First-principles data

reaction Mo(EtCp)2* + O* → Mo(cyclo[C(CHCH3)CHCHCHCH])(EtCp)* + OH* on Mo(110) by optB88-vdW//rev-vdW-DF2 (remark: the same calculation in rev-vdW-DF2 missed its lab check; the barrier may be too low, as DFT didn't follow the whole path) => reaction barrier referenced to the separately adsorbed reactants 2.01 eV
elementary step CHCHCO* + O* → CCHCO* + OH* on Ru(0001) by optB88-vdW//rev-vdW-DF2 (remark: the same calculation in rev-vdW-DF2 missed its lab check) => reaction barrier referenced to the separately adsorbed reactants 1.60 eV